When Ta incorporated on the B sublattice in cubic BN (charge q = 0, 2S = 2) is calculated with PBEsol (partly with r²SCAN force constants) + T-matrix (remark: not checked against measurements; leaves out scattering by the defect's spin or reorientation; rough, as a distortion around the defect is nearly unstable; the force constants are rough), the lowest resonant phonon-scattering frequency, sharp or broad, from the scattering phase shifts is 1.3 THz.
When W incorporated on the Si sublattice in 3C-SiC (net charge +2 e) is calculated with PBEsol (partly with r²SCAN force constants) + T-matrix (remark: not checked against measurements; the defect's scattering is probably a little low; a charged defect's resonance can depend on the cell's size; from a small supercell, whose images affect the defect strongly), the lowest resonant phonon-scattering frequency, sharp or broad, from the scattering phase shifts is 4.0 THz.
We ran HSE06 (partly with r²SCAN force constants) + T-matrix on the Si interstitial in B3 AlP (net charge +2 e) (remark: not checked against measurements; the defect's scattering is probably a little low; a charged defect's resonance can depend on the cell's size; rough, as an atom is too loosely held to be harmonic) and found that its lowest resonant phonon-scattering frequency, sharp or broad, from the scattering phase shifts is 1.3 THz.
When Cu incorporated on the In sublattice in bixbyite In2O3 (space group Ia-3, No. 206) (neutral defect with 2 unpaired electrons at the In(S6) site) is calculated with HSE06 (partly with r²SCAN force constants) + T-matrix (remark: not checked against measurements; leaves out scattering by the defect's spin or reorientation), the lowest resonant phonon-scattering frequency, sharp or broad, from the scattering phase shifts is 4.7 THz.
We ran r²SCAN + T-matrix on Be incorporated on the Mg sublattice in MgO (charge-neutral defect, Be displaced from the lattice site after relaxation) (remark: not checked against measurements) and found that its lowest resonant phonon-scattering frequency, sharp or broad, from the scattering phase shifts is 7.2 THz.
We ran r²SCAN + T-matrix on a substitutional Mg dopant in cubic diamond (C) (charge q = 0, 2S = 2) (remark: not checked against measurements; leaves out scattering by the defect's spin or reorientation; rough, as its spin state depends on the k-points; rough, as a distortion around the defect is nearly unstable; sensitive to a small gap between the defect's levels) and found that its lowest resonant phonon-scattering frequency, sharp or broad, from the scattering phase shifts is 3.5 THz.